First-principles data

TiNbO4 (P21) by DFT-PBE -> mean distance from the Ti site to its 7 nearest neighbours 2.172 Å
hafnium titanate (HfTiO4) (Pc) by DFT-PBEsol -> mean distance from the Ti site to its 7 nearest neighbours 2.118 Å